DFT results

formula  symmetry  functional  colour CIELAB (L*)  colour CIELAB (a*)  colour CIELAB (b*)  colour CIELAB (C*)
CaPd2Si2  P4/nmm  DFT (r2SCAN)  86  -2  13  13
Ca2Sc4P3O2  I4/mmm  DFT (r2SCAN)  50  4  -9  10